Calculated properties

We ran r2SCAN on the largely disordered Be3Pb/amorphous Al2O3 interface, with 7 O/nm² at the interface (remark: a learned potential made the glass; this method failed its lab check) and found that its effective work function of the metal on the dielectric is 3.908 eV.
When the crystalline Ti3W/amorphous HfO2 interface, with 4.5 O/nm² at the interface is calculated with r2SCAN (remark: a learned potential made the glass; this method failed its lab check), the effective work function of the metal on the dielectric is 3.729 eV.
We ran r2SCAN on largely disordered Mg3Mo on amorphous Al2O3 (remark: a learned potential made the glass; this method failed its lab check) and found that its effective work function of the metal on the dielectric is 3.580 eV.
When Be3In on amorphous ZrO2 is calculated with r2SCAN (remark: a learned potential made the glass; this method failed a lab check: effective work function on HfO₂), the effective work function of the metal on the dielectric is 3.688 eV.